First-principles data

At the transition-state theory on r2SCAN+rVV10 level, the reaction Si-C + NH3 → Si-NH2 + H-C of one molecule with one Si-C bond in hydrogenated amorphous silicon carbonitride (SiCN:H) with 39% H (modelled as Si36N22C28H54) (at one 1.85 Å bond picked as typical, with the attacked Si bonded to 1 N and 3 C, and the leaving C to 1 H and 3 Si at angles of 104°, 111° and 116° to the bond) (remark: not checked against measurements; the glass is a bond-switching model; no tunnelling or back reaction) shows a log10 of the prefactor in s⁻¹ (including the zero-point term, 900 °C) of 9.7.
According to transition-state theory on r2SCAN+rVV10, the reaction Si-O + CH3OH → Si-OCH3 + H-O of one molecule with one Si-O bond in amorphous organosilicate dielectric (SiCOH) averaging 0.67 methyl groups per silicon atom (simulated as Si27C18O45H54) (representative scissile bond of 1.62 Å, attacked Si center 4-fold coordinated by O, departing O 2-fold by Si with a bond angle of 145°) (remark: not checked against measurements; the glass is a bond-switching model; no tunnelling or back reaction) has a log10 of the prefactor in s⁻¹ (including the zero-point term, 25 °C) of 12.9, a log10 of the rate constant in s⁻¹ (once the molecule is beside the bond, 400 °C) of -2.0, a log10 of the rate per bond in s⁻¹ (in equilibrium with the gas at 1 bar, 400 °C) of -5.9, a log10 of the prefactor in s⁻¹ (including the zero-point term, 400 °C) of 12.0, a log10 of the rate constant in s⁻¹ (once the molecule is beside the bond, 900 °C) of 3.7 and a log10 of the rate per bond in s⁻¹ (in equilibrium with the gas at 1 bar, 900 °C) of -1.6.